Calculations on the (001) surface plane of cubic BaIr2 (P4332, #212) (5.0 Å film) with DFT-LDA (remark: doubtful: it includes the strain energy of another functional's geometry) yield a surface energy of 1.90 J/m².

With SevenNet-0 (machine-learned potential), we obtain for the (11-20) surface plane of trigonal CdZn3Se2Te2 (P3m1, #156) (6.3 Å film) a surface energy of 0.16 J/m².

With r²SCAN+rVV10, we obtain for the (100) surface plane of tetragonal Nb6NiCu (I4/mmm, #139) (9.3 Å film) a surface energy of 2.48 J/m².

With r2SCAN meta-GGA, we obtain for the (001) surface plane of triclinic SrPS4 (P-1, #2) (14.9 Å film) a surface energy of 0.24 J/m².

Calculations on the (110) surface of LaOH (F-43m) (9.9 Å film) with HSE06 hybrid DFT yield a surface energy of 0.75 J/m².

With PET-OMat-S (machine-learned potential), we obtain for the (100) surface of BaAg2Al2 (P4/nmm) (4.6 Å film) a surface energy of 0.60 J/m².

With HISS, we obtain for the (010) surface plane of orthorhombic YbPd2Si (Pnma, #62) (10.3 Å film) (remark: doubtful: it includes the strain energy of another functional's geometry) a surface energy of 1.22 J/m².

With r²SCAN+rVV10, we obtain for the (11-20) surface plane of trigonal Co3PdNi2 (P3m1, #156) (7.6 Å film) (remark: doubtful: it includes the strain energy of another functional's geometry) a surface energy of 2.38 J/m².

Calculations on the (010) surface of Ca2PtAu (P21/m) (8.8 Å film) with DFT (PBEsol) yield a surface energy of 0.93 J/m².

With r²SCAN+D4, we obtain for the (110) surface plane of tetragonal MgCd4O5 (I4/mmm, #139) (9.3 Å film) a surface energy of 0.85 J/m².

Calculations on the (11-20) surface plane of trigonal SrCuO6I (P312, #149) (10.3 Å film) with SevenNet-l3i5 (machine-learned potential) yield a surface energy of 0.82 J/m².

With DFT (PBEsol), we obtain for the (100) surface of Mn5Co (Cmmm) (5.2 Å film) (remark: doubtful) a surface energy of 3.35 J/m².

With rev-vdW-DF2, we obtain for the (11-20) surface plane of trigonal Hf3TiP4 (P3m1, #156) (3.6 Å film) (remark: doubtful: it includes the strain energy of another functional's geometry) a surface energy of 1.58 J/m².

Calculations on the (11-20) surface plane of hexagonal Ta2N (P-31m, #162) (5.3 Å film) with r2SCAN meta-GGA yield a surface energy of 3.34 J/m².

Calculations on the (110) surface plane of orthorhombic La3Pd2Au3 (Cmcm, #63) (7.7 Å film) with HISS (remark: doubtful: it includes the strain energy of another functional's geometry) yield a surface energy of 1.10 J/m².

With vdW-DF-cx, we obtain for the (100) surface plane of orthorhombic BaRu2O6 (Pbam, #55) (9.0 Å film) (remark: doubtful: it includes the strain energy of another functional's geometry) a surface energy of 1.01 J/m².

With r2SCAN meta-GGA, we obtain for the (11-20) surface plane of rhombohedral BeZn3Se4 (R3m, #160) (7.8 Å film) a surface energy of 0.39 J/m².

With SevenNet-l3i5 (machine-learned potential), we obtain for the (11-20) surface of BiGaTeO6 (P312) (10.4 Å film) a surface energy of 0.93 J/m².

Calculations on the (110) surface of AgCu9 (P4/mmm) (7.3 Å film) with vdW-DF2 (remark: doubtful: it includes the strain energy of another functional's geometry) yield a surface energy of 0.78 J/m².

With r2SCAN meta-GGA, we obtain for the (100) surface of ZnSiO3 (Pnma) (9.8 Å film) a surface energy of 1.20 J/m².

Calculations on the (11-20) surface of SrPdAs (P63/mmc) (8.5 Å film) with BLYP (remark: doubtful: it includes the strain energy of another functional's geometry) yield a surface energy of 0.66 J/m².

With MACE-MPA-0 (machine-learned potential), we obtain for the (10-10) surface plane of hexagonal Zr3PtCu2Al3 (P-62m, #189) (11.4 Å film) a surface energy of 1.89 J/m².

Calculations on the (100) surface of BaPt4Si4 (I4/m) (8.4 Å film) with r²SCAN+SOC (remark: doubtful: it includes the strain energy of another functional's geometry) yield a surface energy of 1.27 J/m².

With r²SCAN+SOC, we obtain for the (10-10) surface of LaPdIn (P-62m) (19.7 Å film) (remark: doubtful: it includes the strain energy of another functional's geometry) a surface energy of 1.12 J/m².

With AM05, we obtain for the (100) surface plane of monoclinic Sr2Pt2In (C2/c, #15) (19.9 Å film) (remark: doubtful: it includes the strain energy of another functional's geometry) a surface energy of 1.04 J/m².

With BEEF-vdW, we obtain for the (10-10) surface plane of trigonal PdAuIn2 (P-3m1, #164) (3.6 Å film) (remark: doubtful: it includes the strain energy of another functional's geometry) a surface energy of 0.72 J/m².

Calculations on the (001) surface plane of monoclinic Au3InSbBi (P21/m, #11) (8.8 Å film) with PET-OMat-S (machine-learned potential) yield a surface energy of 0.23 J/m².

With r2SCAN meta-GGA, we obtain for the (11-20) surface plane of trigonal MgScIr2Ga2 (P-3m1, #164) (6.5 Å film) a surface energy of 1.67 J/m².

Calculations on the (100) surface plane of tetragonal Na5HCl4 (I4/mmm, #139) (3.9 Å film) with DFT (PBEsol) yield a surface energy of 0.29 J/m².

Calculations on the (110) surface plane of tetragonal CdSn4Se5 (I4/mmm, #139) (11.8 Å film) with PET-OMat-S (machine-learned potential) yield a surface energy of 0.07 J/m².

With r2SCAN meta-GGA, we obtain for the (001) surface plane of monoclinic Mg3ZnAl (C2/m, #12) (8.3 Å film) a surface energy of 0.83 J/m².

With DFT (PBEsol), we obtain for the (100) surface plane of orthorhombic AgCu5 (Cmmm, #65) (10.9 Å film) a surface energy of 1.60 J/m².